Calculated properties

| Crystal | Space group | Theory | Result |
|---|---|---|---|
| Li₃PH(BH₄) | P1 | r2SCAN+rVV10 | computed bandgap energy 2.2 eV |
| LaPtSi3 | I4mm | r2SCAN | mean atomic volume 18 Å³ per atom |
| Cs₂NaScH₆ | Fm3̄m | r2SCAN | enthalpy of formation -0.4 eV per atom |
| Li₁₀AuN₃ | P6̄m2 | r2SCAN+rVV10 | magnetic moment 0.0 μ_B/atom |